Calculated properties

[r²SCAN with spin–orbit coupling] triclinic C12H16O4 (P-1): r2SCAN band gap with spin-orbit coupling = 4.09 eV